First-principles data

r²SCAN gives LaCuPH (space group P4/nmm) a dNN(Cu–P) of 2.41 Å and a dNN(La–H) of 2.48 Å. r²SCAN predicts that Ir3MoTi4 (space group I4/mmm) has a dNN(Ti–Ir) of 2.68 Å and a dNN(Ti–Mo) of 2.68 Å. r²SCAN gives HfMg2Sc5 (space group I4/mmm) a dNN(Sc–Hf) of 3.17 Å, a nearest-neighbour Sc–Sc distance of 3.17 Å and a dNN(Sc–Mg) of 3.23 Å. r²SCAN gives CuPt6La2B (space group R-3m) a dNN(Pt–B) of 2.11 Å, a dNN(Pt–Cu) of 2.58 Å and a dNN(La–Pt) of 3.04 Å. r2SCAN+rVV10 gives C22H10Cl6 (space group P-1) a dNN(C–H) of 1.08 Å, a nearest-neighbour C–C distance of 1.36 Å and a dNN(C–Cl) of 1.71 Å. r2SCAN+rVV10 gives HgLiNa2Cl5 (space group Cmc21) a dNN(Li–Cl) of 2.29 Å, a dNN(Hg–Cl) of 2.57 Å and a dNN(Na–Cl) of 2.80 Å. r²SCAN gives AgOsLa2C (space group P4/mmm) a dNN(Os–C) of 1.95 Å, a dNN(La–C) of 2.68 Å and a dNN(La–Ag) of 3.32 Å. r2SCAN+rVV10 predicts that Ba4TeI4 (space group C2/m) has a dNN(Ba–Te) of 3.36 Å and a dNN(Ba–I) of 3.48 Å. r2SCAN+rVV10 predicts that Bi2Ca2Ba2Se (space group I4/mmm) has a dNN(Ca–Se) of 2.69 Å, a dNN(Ba–Se) of 3.21 Å and a dNN(Ca–Bi) of 3.55 Å. r²SCAN gives Li3NbS4 (space group I-43m) a dNN(Nb–S) of 2.32 Å and a dNN(Li–S) of 2.57 Å. r²SCAN predicts that Zn6CuRh2 (space group C2/m) has a dNN(Cu–Zn) of 2.56 Å, a nearest-neighbour Zn–Zn distance of 2.56 Å and a dNN(Rh–Zn) of 2.58 Å. r²SCAN predicts that Ni3Si (space group I4/mmm) has a nearest-neighbour Ni–Ni distance of 2.43 Å and a dNN(Ni–Si) of 2.43 Å. r2SCAN+rVV10 predicts that C12H32O22Yb2 (space group P-1) has a dNN(H–O) of 0.97 Å, a dNN(H–C) of 1.09 Å, a dNN(C–O) of 1.25 Å and a dNN(Yb–O) of 2.26 Å. r²SCAN gives TiLa2N3 (space group C2/c) a dNN(Ti–N) of 1.90 Å and a dNN(La–N) of 2.56 Å. r²SCAN predicts that TiHfMg2N4 (space group P2/m) has a dNN(Ti–N) of 2.11 Å, a dNN(Hf–N) of 2.17 Å and a dNN(Mg–N) of 2.21 Å. r²SCAN predicts that Y2Cr4Ge3C3 (space group C2/c) has a dNN(Cr–C) of 2.01 Å, a dNN(Y–C) of 2.39 Å and a nearest-neighbour Ge–Ge distance of 2.71 Å. r²SCAN predicts that Rh2TiIn (space group P4/mmm) has a dNN(Rh–Ti) of 2.63 Å and a dNN(Rh–In) of 2.86 Å. r²SCAN predicts that MgV2Ir3 (space group P4/mmm) has a dNN(V–Ir) of 2.56 Å and a dNN(Mg–Ir) of 2.77 Å. r²SCAN gives Tl3TeO3F3 (space group R3m) a dNN(Te–O) of 1.85 Å, a dNN(Te–F) of 1.98 Å and a dNN(Tl–O) of 2.59 Å. r²SCAN gives Rh4ZrCa (space group F-43m) a nearest-neighbour Rh–Rh distance of 2.61 Å, a dNN(Ca–Rh) of 3.06 Å and a dNN(Zr–Rh) of 3.06 Å. r²SCAN gives Ba3(BH4)3(BO3) (space group Cmc21) a dNN(H–B) of 1.22 Å, a dNN(B–O) of 1.38 Å and a dNN(Ba–O) of 2.61 Å. r2SCAN+U predicts that PuKCs2O5 (space group Immm) has a dNN(Pu–O) of 1.93 Å, a dNN(Cs–O) of 3.02 Å and a dNN(K–O) of 3.12 Å. r²SCAN gives W2Rh9Ga (space group P4/mmm) a dNN(W–Rh) of 2.62 Å, a nearest-neighbour Rh–Rh distance of 2.69 Å and a dNN(Rh–Ga) of 2.71 Å. r2SCAN+rVV10 gives Y8AsP3Te4 (space group R-3m) a dNN(Y–P) of 2.80 Å, a dNN(Y–As) of 2.85 Å and a dNN(Y–Te) of 3.09 Å. r²SCAN gives Hf4N (space group Pm-3m) a dNN(Hf–N) of 2.25 Å and a nearest-neighbour Hf–Hf distance of 3.18 Å. r²SCAN gives Al2MnSe3S (space group P1) a dNN(Al–S) of 2.27 Å, a dNN(Al–Se) of 2.39 Å and a dNN(Mn–S) of 2.43 Å. r²SCAN gives Zn2NiV (space group P4/mmm) a dNN(Ni–Zn) of 2.49 Å and a nearest-neighbour V–V distance of 2.66 Å. r2SCAN+rVV10 predicts that Sr3GeH2 (space group Cmcm) has a dNN(Sr–H) of 2.39 Å and a dNN(Sr–Ge) of 3.37 Å. r2SCAN+rVV10 gives Rb3Tb2HoTe6 (space group C2/m) a dNN(Ho–Te) of 3.08 Å, a dNN(Tb–Te) of 3.10 Å and a dNN(Rb–Te) of 3.60 Å. r²SCAN predicts that Fe3B4 (space group Immm) has a nearest-neighbour B–B distance of 1.72 Å and a dNN(Fe–B) of 2.07 Å. r2SCAN+U+rVV10 predicts that NiCl2·4H2O (space group P21/c) has a dNN(O–H) of 0.97 Å, a dNN(Ni–O) of 2.05 Å and a dNN(H–Cl) of 2.15 Å. r2SCAN+rVV10 gives Sr(OH)I·4H2O (space group P-1) a dNN(O–H) of 0.97 Å, a dNN(H–I) of 2.55 Å and a dNN(Sr–O) of 2.56 Å.